First-principles data

OH-terminated amorphous HfO2 (6.7 OH nm⁻²), reaction Si2H6 → SiH3* + SiH3*, surface cell area 1.19 nm² / r2SCAN+rVV10 (remark: one patch of a glass that a learned potential made; other bonds change too) / length of the new Si-O bond in the product: 1.63 Å / length of the new Si-Hf bond in the product: 2.89 Å
TiN(111), with a full layer of NH in the places of the next N, reaction N-H* + HfCp(NMe2)3 → N-Hf(C5H5)(NMe2)2* + HNMe2 (HfCp(NMe2)3 = (cyclopentadienyl)tris(dimethylamido)hafnium), 0.93 nm² cell / optB88-vdW//r2SCAN+rVV10 (remark: not checked against measurements) / reaction energy (from the separated reactants to the separated products): -0.48 eV